First-principles data

[DFT (PBEsol)] Rh2Ir5Pt in No. 21: computed band gap = 0.00 eV
[HSE06 hybrid DFT] strontium nitride fluoride (Sr2NF), slab model of the (001) surface, about 13 Å thick, with Cl for the outermost F: computed band gap = 2.20 eV
[r²SCAN+D3(BJ)] ruthenium diselenide (RuSe2) in No. 12: computed band gap = 0.27 eV; vs expt.: RuSe2 (Pa-3): band gap = 0.9 eV
[HSE06 hybrid DFT] Cd2TeSe in P3m1: computed band gap = 1.06 eV
[HSE06 hybrid DFT] (100)-oriented PtNi2Cu5 surface in No. 139, 3.6 Å film: computed band gap = 0.00 eV
[HSE06 hybrid DFT] Nb2RhCo in P4/mmm: computed band gap = 0.00 eV
[DFT (PBEsol)] SrPd2Ge2 in I4/mmm, (100) surface, 4.4 Å film: computed band gap = 0.00 eV; vs expt.: bulk SrPd2Ge2 (ThCr2Si2 type, I4/mmm): band gap = 0 eV (a metal, no gap)
[HSEsol] (110)-oriented LiTiSi2O6 pyroxene surface, 12.6 Å film (remark: doubtful: the result may owe much to the strain of another method's geometry): computed band gap = 2.17 eV
[HSE06 hybrid DFT] (10-10)-oriented Ti6In2N surface in No. 164, 15.3 Å film: computed band gap = 0.00 eV
[HSE06 hybrid DFT] (001)-oriented KSmF4 surface in No. 62, 15.3 Å film: computed band gap = 5.53 eV
[HSE12s] aluminum oxychloride (AlOCl) in No. 29: computed band gap = 5.83 eV
[HSE06 hybrid DFT] Y2Cu2Ga in Immm, (100) surface, 4.1 Å film: computed band gap = 0.00 eV
[TASK] GaGeSe in No. 12: computed band gap = 1.34 eV
[HSE06+D3] vanadyl phosphate (VPO5) in No. 129, atomically thin sheet, 1 layer: computed band gap = 3.32 eV
[HSE06 hybrid DFT] SrIr4Ga2Ge4 in I-42m, (001) surface, 8.9 Å film: computed band gap = 0.00 eV
[HISS] YRhGe in Pnma, (110) surface, 7.2 Å film: computed band gap = 0.00 eV
[BLYP] ZrTiB4 in P6/mmm: computed band gap = 0.00 eV
[HSE06 hybrid DFT] (10-11)-oriented MgCu6Zn6 surface in No. 191, 11.4 Å film: computed band gap = 0.00 eV
[optPBE-vdW] (001)-oriented β-lead dioxide surface in No. 136, 3.4 Å film: computed band gap = 1.12 eV; vs expt.: bulk PbO2 (β, P42/mnm): optical gap = 1.7 eV
[r2SCAN meta-GGA] (10-11)-oriented Pt3Al2 surface in No. 194, 8.8 Å film: computed band gap = 0.00 eV
[r2SCAN meta-GGA] Sc2S3 in C2/c, (010) surface, 16.3 Å film: computed band gap = 1.58 eV; vs expt.: bulk Sc2S3 (Fddd): band gap = 2.8 eV
[r²SCAN+rVV10] (010)-oriented CsVSSe2 surface in No. 2, 13.1 Å film: computed band gap = 0.53 eV
[DFT (PBEsol)] Sr2RuGa in R3m: computed band gap = 0.00 eV
[HSE06 hybrid DFT] K2SrZn2Se4 in C2/m: computed band gap = 2.55 eV